Simulation summary

* Ta2SiGe3 [C2]: GGA-PBEsol formation energy from the elements -0.33 eV/atom
* Sn2Ge11Si [R3m]: GGA-PBEsol formation energy from the elements 0.05 eV/atom
* SnSbSe2 [P2_1/m]: SevenNet-l3i5 (machine-learned potential) formation energy from the elements -0.25 eV/atom
* B5P2As2Sb [R3m]: rSCAN (remark: doubtful: it includes the strain energy of another functional's geometry) formation energy from the elements -0.08 eV/atom
* Sc4ZnCuGa2 [P4/mmm]: r2SCAN-L (remark: doubtful: it includes the strain energy of another functional's geometry) formation energy from the elements -0.50 eV/atom
* GaAlBP3 [Imm2]: rSCAN (remark: doubtful: it includes the strain energy of another functional's geometry) formation energy from the elements -0.37 eV/atom
* Ti3VAl2N2 [P-6m2]: rSCAN (remark: doubtful: it includes the strain energy of another functional's geometry) formation energy from the elements -1.21 eV/atom
* MnPd6In [P4/mmm]: MS2 formation energy from the elements -0.39 eV/atom
* Ni6Al5Si [Cmmm]: MACE-MPA-0 (machine-learned potential) formation energy from the elements -0.62 eV/atom
* Ti3Si5C8 [P3m1]: GGA-PBEsol formation energy from the elements -0.13 eV/atom
* Cs2SeCl2Br4 [I4/mmm]: DFT-LDA (remark: doubtful: it includes the strain energy of another functional's geometry) formation energy from the elements -1.30 eV/atom
* YLuO3 [R-3c]: SevenNet-l3i5+D3(BJ) (machine-learned potential) formation energy from the elements -3.55 eV/atom